Simulation summary

## a-GaZnO (Ga:Zn = 5:1), Ga atom (bonded to 5 O; 2.77 Å from the defect) at interstitial H (charge -1; as H on metal; nearest metals Ga at 1.6 Å, Ga at 2.5 Å, Ga at 2.8 Å, Ga at 3.0 Å and Ga at 3.3 Å)
LAK on r2SCAN geometries results
remark: such values missed their lab check; a learned potential made the glass; usually not the lowest form at this charge; the sign means little, as η is near 1
⁷¹Ga quadrupole coupling C_Q (eQV_zz/h): -13.9 MHz

## a-InGaO (In:Ga = 1:5), O atom (bonded to 1 In and 2 Ga; 3.52 Å from the defect) at an O vacancy (charge +2; the missing O was bonded to 3 Ga; nearest metals Ga at 1.7 Å, Ga at 2.1 Å, Ga at 2.2 Å, Ga at 2.4 Å and Ga at 3.2 Å)
LAK on r2SCAN geometries results
remark: such values missed their lab check; a learned potential made the glass
¹⁷O quadrupole coupling constant (C_Q): -4.73 MHz